{"compound": "N-decorated O vacancy near the interface of amorphous HfO2 on amorphous In3GaZn2O8", "system": "2.9 Å deep in a-In3GaZn2O8, measured from interface 1", "method": "TASK", "remark": "one site in one model; one charge is only metastable; the glass itself may hold the carrier; includes a wider rearrangement of the stack; its depth differs with its charge; the same calculation in HSE06 missed its lab check", "transition level above valence band of amorphous In3GaZn2O8 (+4/+3) [eV]": -0.10}
{"compound": "Al-on-In substitutional defect near the amorphous Al2O3/amorphous In3GaZn2O8 heterointerface", "system": "0.1 Å deep in a-Al2O3, measured from interface 1", "method": "HISS", "remark": "one site in one model; a metastable level in HSE06; the same calculation in HSE06 missed its lab check", "transition level above valence band of amorphous In3GaZn2O8 (+2/+1) [eV]": 1.81, "transition level above valence band of amorphous In3GaZn2O8 (+1/0) [eV]": 1.20}